We ran HSE06 on a C vacancy next to substitutional Ga on the Si site (V_{C}–Ga_{Si}) in 4H-SiC [P6₃mc] (4H polytype, charge 0, spin 1/2, on the hexagonal site of Si and the quasi-cubic site of C, about Cs symmetry, nucleus: C with 4 Si at 1.88 to 1.91 Å, 1.89 Å from the atom with the most spin) and found that its smallest-magnitude principal value of the ¹³C hyperfine tensor is 21.9 MHz, its ¹³C hyperfine principal value A2 (intermediate in magnitude) is 22.3 MHz, its largest-magnitude principal value of the ¹³C hyperfine tensor is 28.8 MHz and its core contribution to A_iso(¹³C) is -1.44 MHz.